First-principles data

Within a learned potential, Fe7Co8Sb (space group Pm-3m) (pair: Fe Sb) is found to have a cost of the cheapest exchange of two atoms by a learned potential, in cells that it relaxed and DFT didn't of -0.13 eV and a height of the lowest other order in the smallest cells, or in any if it lies clearly below the crystal, by a learned potential, in cells that it relaxed and DFT didn't of -5 meV per atom.
Within derived from VASP (r2SCAN) and from the RPA on formation and cohesion (on r2SCAN's orbitals), B2 ScIr (space group No. 221) is found to have an excess of the RPA's formation energy over the functional's of 0.04 eV per atom.
tetragonal Co2Be2Al (space group No. 123) was studied in DFT (r2SCAN), where its shear modulus equals 135 GPa and its Young's modulus equals 327 GPa.
Within hybrid DFT (HSE06), cubic Ag4(SeO3)Se (space group No. 198) is found to have a magnetic moment of 0.00 μB per atom.
triclinic Ag3ScO3 (space group No. 2) was studied in DFT (r2SCAN), where its volume equals 14.7 Å³ per atom.
Within r2SCAN+U+rVV10, monoclinic Bi2FePdO6 (space group No. 14) is found to have a calculated band gap of 0.00 eV.
Within r2SCAN+rVV10, InAlBi2 (space group P4/nmm) is found to have a density of 7.87 g/cm³, an energy above competing phases of 141 meV/atom, a cohesive energy of 2.75 eV/atom and a states at Fermi level of 0.32 per eV per atom.
orthorhombic V2P (space group No. 62) was studied in DFT (r2SCAN), where its shear modulus equals 115 GPa and its Young's modulus equals 294 GPa.
Within DFT (r2SCAN), monoclinic La2PrScSe6 (space group No. 14) (non-spin-polarized) (remark: 4f levels left out) is found to have a calculated band gap of 1.89 eV.
Within DFT (r2SCAN), monoclinic ZnGeSiO5 (space group No. 13) is found to have a volume of 14.9 Å³ per atom.
rhombohedral V2MoS6 (space group No. 166) was studied in r2SCAN+rVV10, where its density equals 4.02 g/cm³, its energy above competing phases equals 119 meV/atom, its cohesive energy equals 4.73 eV/atom and its states at Fermi level equals 0.26 per eV per atom.
Within DFT (r2SCAN), orthorhombic Mg3RuO5 (space group No. 74) is found to have a density of 4.44 g/cm³, an energy above competing phases of 42 meV/atom and a cohesive energy of 5.19 eV/atom.
Within DFT (r2SCAN), monoclinic LaYTiO5 (space group No. 11) is found to have a magnetic moment of 0.00 μB per atom.
A (10-1) slab of monoclinic MnSnO4 (space group No. 14) was studied in r2SCAN+U, where its surface energy equals 1.41 J/m².
Sc4Ni2In3Si (space group Pmm2) was studied in DFT (r2SCAN), where its volume equals 18.9 Å³ per atom.
Within DFT (r2SCAN), tetragonal Li2VN2 (space group No. 137) (remark: the magnetic order is undecided) is found to have a magnetic moment of 0.00 μB per atom.
orthorhombic ordered TiGe0.5Si1.5 (space group No. 20) was studied in DFT (r2SCAN), where its density equals 4.84 g/cm³, its energy above competing phases equals 65 meV/atom, its cohesive energy equals 5.01 eV/atom and its states at Fermi level equals 0.36 per eV per atom.
orthorhombic Ta2Mn2Fe2Si5 (space group No. 72) (double counting: fixed, kelvin: 600) was studied in PBEsol+DMFT at 600 K with a fixed double counting, paramagnetic, where its paramagnet's gap by DMFT equals 0.0 eV, its mass enhancement by DMFT equals 1.70, its electronic heat capacity coefficient γ by DMFT, per formula unit equals 51.4 mJ/(mol K²), its paramagnet's largest lasting local moment along one axis by DMFT equals 0.80 μB and its largest instantaneous local moment along one axis by DMFT equals 2.09 μB.
Within r2SCAN+rVV10, tetragonal LiZnIn3Bi4 (space group No. 111) is found to have a volume of 32.6 Å³ per atom.
Within r2SCAN+rVV10, Sn3Se7 (space group P-3m1) is found to have a density of 5.67 g/cm³, an energy above competing phases of 125 meV/atom, a cohesive energy of 3.20 eV/atom and a states at Fermi level of 0.35 per eV per atom.
Within DFT (r2SCAN), monoclinic Ru3O4 (space group No. 14) is found to have a volume of 10.9 Å³ per atom.
rhombohedral HfSnO3 (space group No. 148) was studied in DFT (r2SCAN), where its magnetic moment equals 0.00 μB per atom.
Within DFT (r2SCAN), tetragonal Ti4Mn5Al (space group No. 83) is found to have a magnetic moment of 0.86 μB per atom.
cubic Sc4Ni2C (space group No. 227) was studied in DFT (PBEsol), where its density equals 4.68 g/cm³, its energy above competing phases equals 64 meV/atom and its states at Fermi level equals 0.90 per eV per atom.